{"compound": "La3Fe2Si2N3", "space_group": "I4/mmm", "method": "r2SCAN", "nearest neighbours (Si–N) [Å]": 1.77, "nearest neighbours (Fe–Si) [Å]": 2.35, "nearest neighbours (La–N) [Å]": 2.50}